DFT results

Q: What does r2SCAN+rVV10 give for V3As2Se3 (P21/m) (remark: the magnetic order is undecided)?
A: The magnetization M is 0.37 μB/atom.